Computed values

Formula; Space group; Functional; Remark; Energy of mixing from V5Zn and Nb5Zn in the Cmmm structure [meV/atom]
Nb3V2Zn; #65; DFT-LDA; doubtful: it includes the strain energy of another functional's geometry; 42.71